r²SCAN predicts that an O atom (bonded to 2 Ga and 1 Zn; 3.07 Å from the defect) at interstitial H (charge +1; as a hydroxyl; nearest metals Ga at 2.4 Å, Zn at 2.5 Å, Zn at 2.6 Å, In at 2.9 Å and Zn at 2.9 Å) in a-InGaZnO4 (cooling rate 270 K/ps) (remark: such values missed their lab check; a learned potential made the glass; includes a lasting rearrangement of the glass) has a quadrupole coupling C_Q of ¹⁷O of 5.62 MHz and a field-gradient asymmetry η of 0.63.